Be2PN3 [#36] by DFT-r2SCAN → high-frequency dielectric constant ε∞ used in the polaron model 4.34, zero-frequency permittivity ε(0) used in polaron modelling 8.7, average LO phonon energy 130 meV
Zr15RuO32 [P1], (03-2) surface by DFT-r2SCAN (remark: may be polar) → E_surf 1.27 J/m^2
HoNiBi [F-43m] by r2SCANh → density 11.01 g/cm^3, decomposition energy ΔEd (compound minus competing phases) -76 meV/atom
ZnCeGe (10-14) [#194] by RPBE (remark: on (10−14), next to Ce and Zn) → RPBE dissociative adsorption energy of CO2 (adjacent fragments) -1.91 eV